Calculated properties

Ga3 Pt1 Rh1 in No. 71 by r2SCAN -> D(E_F) with spin-orbit interaction 0.30 per eV per atom
Ag1 Cu1 S4 Sb1 in No. 74 by r2SCAN -> D(E_F) with spin-orbit interaction 0.11 per eV per atom
Ge2 Hf1 Rh3 in No. 194 by r2SCAN -> D(E_F) with spin-orbit interaction 0.26 per eV per atom
Br9 Sb2 in No. 164 by r2SCAN+rVV10 -> D(E_F) with spin-orbit interaction 0.29 per eV per atom
Ir3 Rh3 V2 in No. 47 by r2SCAN -> D(E_F) with spin-orbit interaction 0.47 per eV per atom, SOC-corrected cohesive energy 6.01 eV atom⁻¹
DyNiSn in Pnma by r2SCAN -> D(E_F) with spin-orbit interaction 0.54 per eV per atom
YNiSn2 in Cmcm by r2SCAN -> D(E_F) with spin-orbit interaction 0.40 per eV per atom
Bi1 S4 Sr2 in No. 55 by r2SCAN+rVV10 -> D(E_F) with spin-orbit interaction 0.53 per eV per atom
ThNi4Cd in F-43m by r2SCAN -> D(E_F) with spin-orbit interaction 0.40 per eV per atom
MgZrPt4Zn2 in P4/mmm by r2SCAN -> D(E_F) with spin-orbit interaction 0.28 per eV per atom, SOC-corrected cohesive energy 4.66 eV atom⁻¹
MnPt9Sn2 in P4/mmm by r2SCAN -> D(E_F) with spin-orbit interaction 0.55 per eV per atom
Mo1 Ru6 W1 in No. 187 by r2SCAN -> D(E_F) with spin-orbit interaction 1.00 per eV per atom
Cr4 W1 in No. 87 by r2SCAN -> D(E_F) with spin-orbit interaction 0.20 per eV per atom, SOC-corrected cohesive energy 4.18 eV atom⁻¹
HfMn4Ni15 in P4/mmm by r2SCAN -> D(E_F) with spin-orbit interaction 0.43 per eV per atom, SOC-corrected cohesive energy 4.61 eV atom⁻¹
Pd3InBi2 in Cmcm by r2SCAN -> D(E_F) with spin-orbit interaction 0.45 per eV per atom
Ni3IrSi2 in Pmc21 by r2SCAN -> D(E_F) with spin-orbit interaction 0.27 per eV per atom, SOC-corrected cohesive energy 5.44 eV atom⁻¹